Simulation summary

Within r2SCAN+rVV10, bare TiO2-terminated tetragonal SrTiO3(001) after adsorption of 5.0 HCl per nm² (surface area of 1.21 nm² per cell) (remark: a rebuilt layer, which a real surface needn't reach; from a provisional projection) is found to have a mean ICOHP per H-O bond, added H with 1 O neighbors of -9.05 eV and a mean ICOBI per H–O bond, added H with 1 O neighbors of 0.74.